DFT results

Within PBEsol on rescaled r²SCAN geometries, I at an interstitial site (Iᵢ) in Cu (Fm-3m) (I takes a site of Cu and pushes that atom out, under 1 bar of I2, if no compound forms) (remark: not checked against measurements; the small cell strains the interstitial, raising its energy) is found to have a log₁₀ ceq (dissolved I atoms per host atom, T = 100 °C) of -83.5, a log₁₀ ceq (dissolved I atoms per host atom, T = 400 °C) of -47.8 and a log₁₀ ceq (dissolved I atoms per host atom, T = 800 °C) of -31.2.
I at an interstitial site (Iᵢ) in Al₃Sc (Pm-3m) (I takes a site of Al and pushes that atom out, under 1 bar each of HI and H2, if no compound forms) was studied in RPBE on rescaled r²SCAN geometries (remark: not checked against measurements; the small cell strains the interstitial, raising its energy), where its log₁₀ ceq (dissolved I atoms per host atom, T = 100 °C) equals -79.0, its log₁₀ ceq (dissolved I atoms per host atom, T = 400 °C) equals -45.9 and its log₁₀ ceq (dissolved I atoms per host atom, T = 800 °C) equals -30.5.